Within PBEsol, the band of the C-H stretch of CH3 bonded to N (the higher in wavenumber of 2 such; one mode per cell) at the reacting site after the step SiMe2(NMe2)2 → SiMe2(NMe2)* + NMe2* on clean (-111) facet of m-HfO2 (cell area 1.3 nm²) (remark: not checked against measurements; the product may have lower forms) is found to have an absolute IR intensity A per cell (E-field perpendicular to the surface) of 1.3 km/mol.
Within PBEsol ΔSCF on r2SCAN+rVV10 geometries, a surface O atom (bonded to 3 Al; accepting an H bond from O; 2.3 Å below the adsorbate-free surface's top heavy atom) beside intact adsorbed EtOH on Al2O3(0001) (α phase, hydroxylated, terminal OH: 5.1 nm⁻², bridging OH: 5.1 nm⁻²) (adsorbed at a surface density of 0.73 × 10¹⁴ per cm²) (remark: a bond of the surface opens) is found to have an O 1s BE (vs. E_vac of the adsorbate-free surface, one-point calibration to experiment) of 536.44 eV and an O 1s BE shift from the substrate signal of -0.07 eV.
Within r2SCAN, the substitutional-interstitial Si-C pair (Si on the Mo site) in cubic molybdenum (space group Im-3m) (108-site supercell, pair separation 3.54 Å, 2 common host neighbors, C coordinated by 6 Mo) is found to have a relaxation volume difference ΔΩ_rel (pair minus sum of isolated defects) of 0.0 Å3, a largest displacement among the host lattice atoms of 0.38 Å, a q_Bader(Si) of -0.53 e, a d_min(Si-Mo) of 2.72 Å, an off-center displacement of Si of 0.03 Å and a q_Bader(C) of -1.49 e.
Within r2SCAN+rVV10, an unsupported 5-cation-layer Hf0.5Zr0.5O2 (211) slab cleaved from the antipolar Pbca phase (Miller indices referred to a 10.0 × 5.2 × 5.1 Å cell, alternating Hf and Zr planes, 3 HF adsorbed per 90 Å² cell on each surface) (remark: the same calculation in HSE06 missed its lab check; sensitive to the arrangement of H; the k-mesh can miss a band edge) is found to have an ionisation energy from the bulk band edge (face with the higher vacuum level) of 7.93 eV and an ionisation potential from the bulk valence band maximum at the lower-vacuum-level face of 7.24 eV.
Within r2SCAN, a nearest-neighbor P_Si–Al_Si pair in orthorhombic disilicon dinitride oxide (space group Cmc21) (charge state 0) is found to have a q_Bader(Si) averaged over 2 atoms 3.3 Å from the defect center of 3.13 e, a q_Bader(Si) averaged over 2 atoms 3.4 Å from the defect center of 3.12 e, a q_Bader(Si) averaged over 2 atoms 3.9 Å from the defect center of 3.13 e and a q_Bader(Si) averaged over 2 atoms 4.0 Å from the defect center of 3.13 e.
Within PBEsol on rescaled r2SCAN geometries, Ar_i in cubic trinickel silicide (space group Pm-3m) (another low-energy configuration, substitutional Ar on the Si sublattice with the ejected Si left off-lattice, Ar with 10 Ni and 2 Si neighbors and 0.53 Å from the closest Si site of the perfect crystal) (remark: not checked against measurements; the lowest interstitial has a host atom off its site, which may take a high barrier to reach; the small cell strains the interstitial, raising its energy) is found to have a ΔE vs. r2SCAN ground-state site (Ar coordinated by 11 Ni + 1 Si, one Si relocated to the Ni sublattice, off-site host Ni), excl. ZPE of 0.02 eV.
Within r2SCAN, F-43m AlAs with [C_Al] = 1.4×10²¹ cm⁻³ (6.25% of Al sites) (periodically repeated neutral dopants, lattice constants fixed at the undoped r2SCAN values, no SOC) (remark: not checked against measurements) is found to have a magnetic moment per impurity atom of 0.70 Bohr magnetons, a magnetic moment of the carbon atom of 0.10 Bohr magnetons and a spin moment on the atoms adjacent to C of 0.14 Bohr magnetons.
the reaction of Nb(CH3O)F4 with CH3OH to form Nb(CH3O)2F3 and HF in the gas phase was studied in transition-state theory with Eckart tunneling on CCSD(T)//ωB97X-D3(BJ) (remark: the same calculation in ωB97M-V missed its lab check on rates; overstated, as the saddle lies below the reactants; its basis overbinds saddles with such heavy atoms, so the barrier is probably too low), where its log10 k at 100 °C (high-pressure limit, k in cm³ molecule⁻¹ s⁻¹) equals -13.8, its log10 k at 200 °C (high-pressure limit, k in cm³ molecule⁻¹ s⁻¹) equals -14.0, its log10 k at 300 °C (high-pressure limit, k in cm³ molecule⁻¹ s⁻¹) equals -14.1 and its log10 k at 400 °C (high-pressure limit, k in cm³ molecule⁻¹ s⁻¹) equals -14.1.
Within rev-vdW-DF2, the band of the rock of CH3 bonded to N (mixed with the antisymmetric N-C stretch of CH3 bonded to N; the 3rd highest in wavenumber of 3 such; 7 modes per cell) at the reacting site after the step Hf(NMe2)4 → Hf(NMe2)3* + NMe2* on bare Al(111) (1.1 nm² cell) (remark: such values missed their lab check in r2SCAN+rVV10; the product may have lower forms) is found to have an intensity-weighted average harmonic wavenumber of 1041 cm^-1.
The band of the Ga-O stretch of OH bonded to Ga and In (one mode per cell) at the reacting site after the step O-MoO2Cl* + H2O → O-MoO2(OH)* + HCl (earlier: MoO2Cl2 binds at O-H and loses Cl as HCl) on amorphous InGaZnO4 slab bearing 6.9 OH per square nanometer of surface (cell area 1.2 nm²) was studied in r2SCAN+rVV10 (remark: such values missed their lab check in r2SCAN+rVV10; one small patch, and a learned potential made the glass; the product may have lower forms), where its harmonic vibrational wavenumber ν̃ equals 533 cm^-1 and its harmonic freq. (deuterated, H → D) equals 523 cm^-1.
Within r2SCAN on r2SCAN+rVV10 geometries, a C atom (bonded to 2 H and 2 C) of intact adsorbed CpH on Rh(111) (clean surface) (adsorbed at a surface density of 1.01 × 10¹⁴ per cm²) is found to have a Bader effective charge of carbon in the ground state of 0.01 e, a final-state Bader charge of C, including the core-hole charge of -1.07 e and a Bader electrons gained by the adsorbate upon core-hole creation (overestimates the charge transfer) of 0.67.
Within PBE0-D3(BJ) on r2SCAN+rVV10 geometries, the reaction W-O + H2O → W-OH + H-O of one molecule with one W-O bond in WO3 in the amorphous state (3-bond average, typical sites) (remark: barely checked against measurements; a learned potential made the glass; its cells are open ones, with large voids; probably about 0.2 eV too low, to judge by coupled cluster on molecules; the search is unsure in glasses with a metal; at some sites the attacked bond doesn't fully break; at some sites a higher saddle may lie on the way) is found to have a relative TS energy ΔE_TS (w.r.t. the gas-phase reactant and guest-free glass) of 0.54 eV.
Within harmonic transition-state theory on optB88-vdW//rev-vdW-DF2, the reaction Co(tmeda)Cl2* + SiCl3* → Co(tmeda)Cl* + SiCl4* on Co/Si-terminated CoSi2(110) (tmeda: tetramethylethylenediamine) (remark: the same calculation in rev-vdW-DF2 missed its lab check on barriers; only an estimate, as no saddle converged; further bonds break past the saddle) is found to have a base-10 logarithm of the per-site reverse rate constant in s⁻¹ at 300 °C and unit coverages of 13.1.
A nearest-neighbor N_O–Ga_In pair in cubic indium sesquioxide (net charge +1, at the In lattice position having 6 O atoms 2.13 to 2.23 Å away) was studied in r2SCAN, where its Bader partial charge q on one oxygen atom lying 4.5 Å from the defect center equals -1.28 e.
An O atom (bonded to 2 Ga and 1 Zn; 2.78 Å from the defect) at an O vacancy holding one H (charge +1; as H on metal; the missing O was bonded to 2 Ga and 1 Zn; nearest metals Ga at 1.8 Å, Zn at 2.1 Å, Ga at 2.7 Å, Ga at 3.6 Å and Ga at 3.6 Å) in a-GaZnO (Ga:Zn = 2:1) was studied in r2SCAN (remark: not checked against measurements; a learned potential made the glass; without the cell's charged background, about 0.2 eV higher per unit of positive charge; with the core hole its sign may differ), where its initial-state O 1s core-level binding energy shift relative to the O average in the defect-free film equals -0.06 eV and its initial-state O 1s core-level shift (CLS) from the same atom's binding energy in the pristine structure equals -0.09 eV.
the second intermediate in the aqueous cleavage of the B-O bond of BF2-OSi(OH)3 (a cluster model of borosilicate glass) by HO2⁻ (keeping its O-O bond) (3 further explicit waters, etchant at 1 mol/L, associative path; at this point: adduct) was studied in B3LYP-D4/C-PCM, where its boron–oxygen separation along the bond to the leaving group equals 1.522 Å.
A Ga atom (with a share of the trapped electrons; neighbours O at 1.90, 1.96 and 1.97 Å; nearest metal Ga at 2.73 Å; 1.25 Å from the defect) at an O vacancy (charge 0; the missing O was bonded to 4 Ga; nearest metals Ga at 1.2 Å, Ga at 1.7 Å, Ga at 2.2 Å, Ga at 2.5 Å and Ga at 3.5 Å) in amorphous Ga2O3 was studied in r2SCAN ΔSCF (remark: not checked against measurements; a learned potential made the glass), where its Ga 2p core-level binding energy shift relative to the Ga average in the defect-free film equals -0.55 eV.
An In atom (neighbours O at 2.07, 2.14, 2.19 and 2.24 Å; H at 1.89 Å; nearest metal Zn at 2.99 Å; 1.89 Å from the defect) at an O vacancy holding two H (charge +2; as one H on metal and a hydroxyl; the missing O was bonded to 4 In; nearest metals In at 2.2 Å, In at 2.2 Å, In at 2.5 Å, Zn at 3.0 Å and In at 3.1 Å) in amorphous In-Ga-Zn-O (In:Ga:Zn = 2:1:3) was studied in r2SCAN (remark: such values missed their lab check, which had only other elements; a learned potential made the glass; includes a lasting rearrangement of the glass), where its indium-115 quadrupolar coupling C_Q equals 271 MHz and its asymmetry η_Q of the quadrupole coupling tensor equals 0.57.
Within r2SCAN+rVV10, an intact Si–O bond near the interface between HfO2 and Si(001) (0.1 Å into the Si from interface 2, the lower (001) face of Si against HfO2, total charge 0, reaction: Si-O + H2 → Si-H + H-O) (remark: one path at one site in one model; not checked against measurements) is found to have a forward energy barrier of 2.28 eV.
Zr_Ta in tetragonal Ta4N5 (space group I4/m) was studied in r2SCAN (remark: not checked against measurements), where its Zr impurity formation energy, referenced to bulk Zr and bulk Ta equals -1.33 eV.
Within r2SCAN+rVV10, the removal of one surface atom as AuCl2(g) on Cl-covered Au(111) at a coverage of 13.7 Cl atoms/nm², starting from the clean surface (0.87 nm² surface cell) (remark: not checked against measurements; a rebuilt layer, which a real surface needn't reach; an upper bound) is found to have a lowest-energy removal cost among the sites examined, any ligands taken off the surface of 1.99 eV.
A Cl atom (bonded to Si, and to 3 Ta of the surface) of intact adsorbed SiMe3Cl on Ta(110) (clean surface) (adsorbed at a surface density of 0.81 × 10¹⁴ per cm²) was studied in PBEsol ΔSCF on r2SCAN+rVV10 geometries (remark: its lab check passed, but had no case like this; at best metastable, as a reacted form is lower), where its Cl 2p3/2 binding energy (referenced to the Fermi level, calibrated to one measured line) equals 200.88 eV.
Diffusion of interstitial oxygen in cubic RuTi (space group Pm-3m) (rate-limiting transition state for 3D diffusion, O with 2 Ti and 3 Ru neighbors) was studied in r2SCAN, where its q_Bader(O) equals -1.18 e and its volume of the O atom's Bader basin equals 8.2 Å3.
Within PBEsol on HSE06 geometries, an O vacancy (charge +2; 4.3 Å into the amorphous SiO2 from the interface at the C face (000-1) of 4H-SiC; nearest its centre are O at 2.3 Å, O at 2.6 Å and Si at 2.7 Å) in a stack of nitrided SiO2/4H-SiC (polar faces) (remark: atoms' shifts narrowly missed their lab check; one small model of the interface; atoms move off their sites) is found to have an initial-state contribution to the defect-induced O 1s binding-energy shift of an atom 3.5 Å from the defect's center of 1.08 eV, a defect-induced chemical shift of the silicon 2p binding energy (initial state, one atom, lower-valued of 2 environments at 3.6 Å from the defect centre) of 0.86 eV, a defect-induced Si 2p core-level binding energy shift (initial-state approximation, single atom at 3.6 Å from the defect centre, higher-valued of 2 groups there) of 1.85 eV, an initial-state contribution to the defect-induced Si 2p binding-energy shift of an atom 3.7 Å from the defect's center of 1.20 eV and an initial-state contribution to the defect-induced O 1s binding-energy shift of an atom 3.7 Å from the defect's center of 0.66 eV.